crystal; symmetry; case; functional; remark; A_iso(³¹P) [MHz]; dipolar ³¹P hyperfine coupling T (A∥ = A_iso + 2T) [MHz]
zinc-blende gallium phosphide; F-43m; Ga-site Zn complexed with a P vacancy defect, charge +1, spin 1/2, about C3v symmetry, nucleus: P with 4 Ga at 2.32 to 2.39 Å, 2.32 Å from the atom with the most spin, mean of 6 alike; PBEsol on HSE06 geometries; "this charge is never the stable one; the isotropic part lacks core polarization; in a test radical the isotropic part was over 25% off the all-electron value"; 3.29; 3.50